## In3GaAlN5 (R3m)
PET-OMat-S (machine-learned potential) results
elastic constant C44: 55.27 GPa
polycrystalline Poisson's ratio ν (Hill average): 0.289
empirical Vickers hardness estimate: 10.07 GPa
speed of sound (longitudinal, polycrystalline): 6.113 km s⁻¹
transverse elastic wave velocity in the polycrystal: 3.329 km s⁻¹
θD from elastic constants: 457.6 K

## Y4TiAl5 (P4/mmm)
GGA-PBEsol results
K0: 73 GPa

## PtTe2 (P-3m1)
PET-OMAD-S (machine-learned potential) results
K0: 63 GPa

## Na2LaTlI6 (R3)
GGA-PBEsol results
lowest zone-center optical phonon frequency (negative if imaginary): 23.71 cm^-1
relative permittivity εr (electronic contribution, averaged over directions): 4.219
orientationally averaged refractive index in the long-wavelength limit: 2.054
birefringence Δn (ne − no): 0.009

## RbLiMgS2 (I-4m2)
GGA-PBEsol results
elastic constant C13: 13.26 GPa
elastic constant C33: 42.85 GPa
elastic constant C44: 8.55 GPa
polycrystalline Poisson's ratio ν (Hill average): 0.261
speed of sound (longitudinal, polycrystalline): 4.269 km s⁻¹
transverse elastic wave velocity in the polycrystal: 2.427 km s⁻¹

## Sc5Co4Pd (P4/mmm)
GGA-PBEsol results
K0: 130 GPa

## Ti2Pt2GeSi (R3m)
LDA results
lowest zone-center optical phonon frequency (negative if imaginary): 91.28 cm^-1

## Sc2ZrCu3 (P4/mmm)
MACE-MPA-0 (machine-learned potential) results
VRH shear modulus G: 40.27 GPa
Hill-averaged Young's modulus: 104.8 GPa
elastic constant C11: 126.3 GPa
elastic constant C12: 64.46 GPa
elastic constant C13: 69.59 GPa
elastic constant C33: 135.8 GPa

## HfFe5S6 (P-31m)
AM05 results
remark: not the ground state
DOS within ~0.4 eV of EF: 1.003 states/eV per atom
electron spin polarization in an energy window around EF: -29.62 %
maximum local spin moment: 2.757 μ_B

## ZrTaC (R3m)
r²SCAN results
volume: 15.4 Å³ per atom

## dinickel boride (I4/mcm), (001) in-plane biaxial strain of -1%
rev-vdW-DF2 results
computed band gap Eg: 0.00 eV
experiment: unstrained Ni2B (I4/mcm): band gap 0 eV (metallic, no gap)

## Cd4ZnSe2Te3 (Imm2)
r²SCAN results
computed smallest valence-to-conduction band gap at the same k-point: 0.997 eV

## MoCu (P63/mmc)
LDA results
heat of formation: 1.02 eV/atom

## Ac4Se3SBr4 (I-42m)
GGA-PBEsol results
relative permittivity εr (electronic contribution, averaged over directions): 5.320
orientationally averaged refractive index in the long-wavelength limit: 2.307
birefringence Δn (ne − no): -0.125

## Zr2MoMg (P4/mmm)
GGA-PBEsol results
volume: 19.9 Å³ per atom

## ordered Sc0.5Ga0.5N (Cm), [010] axis strained uniaxially by -1%
DD-r²SCANH results
computed smallest valence-to-conduction band gap at the same k-point: 3.468 eV

## Fe2Pt3Ni (C2/m)
PET-OMat-S (machine-learned potential) results
remark: without LO-TO splitting
highest phonon wavenumber at q = 0 (without LO–TO splitting): 226 cm^-1

## YSc2In3S6 (C2/m), at the lattice parameters of YSc2In3Se6
GGA-PBEsol results
lowest zone-center optical phonon frequency (negative if imaginary): -43.48 cm^-1

## TiPdAl5 (P4/mmm)
r²SCAN results
heat of formation: -0.49 eV/atom

## Sr2SnPbSi (Pm), on the lattice of Sr2SnSiGe
r²SCAN results
DOS within ~0.2 eV of EF: 0.285 states/eV per atom

## Ba2AgCuTe2F2 (P-4m2), 2 GPa
HSE results
computed smallest valence-to-conduction band gap at the same k-point: 2.338 eV

## Mg4SeTe3 (I-42m), +1.6% biaxial strain in the (001) plane
r²SCAN results
strain energy Es: 1.938 meV atom⁻¹
average in-plane stress (tensile positive): 0.601 GPa

## L12 Pt3Sn, (111) in-plane biaxial strain of +0.5%
vdW-DF-C09 results
remark: without LO-TO splitting
highest phonon wavenumber at q = 0 (without LO–TO splitting): 182 cm^-1

## trirubidium phosphide (P63/mmc)
HSE results
heat of formation: -0.15 eV/atom